Computed values

crystal	case	method	remark	effective U of the defect [eV]
self-trapped holes (a peroxide at charge +2) in amorphous InGaZnO4 (cooled at 3 K/ps)	on atoms within a few Å of an O site at the top of the valence band, originally bonded to Ga at 1.82 Å, Zn at 1.98 Å, Zn at 2.02 Å, Zn at 2.11 Å	DD-PBE0	a learned potential made the glass; not checked against measurements, and a related check on crystals missed; a single hole may be bound too weakly; one site in one model	-0.67